Simulation summary

Formula & Case & Theory & Remark & Equilibrium defect charge state across the full band gap of GaN [e] \\
\hline
Ga dangling bond (backed by three N) with Mg in place of the Ga near the interface of Al2SiO5 on GaN(0001) & 0.8 Å into the GaN from interface 1, the Ga face, (0001), of GaN against Al2SiO5 & DFT (r2SCAN) & one site in one model; shallow levels aren't counted & 0.00 \\